| formula | space group | system | theory | net spin magnetic moment per cell [Bohr magnetons] | largest on-site spin moment [Bohr magnetons] |
|---|---|---|---|---|---|
| SnCoLi$_{2}$S$_{4}$ | Pc | neutral V$_{\mathrm{S}}$ (site 1 of 4), supercell size: 32 atoms | r2SCAN+rVV10 | 12 | 2.454 |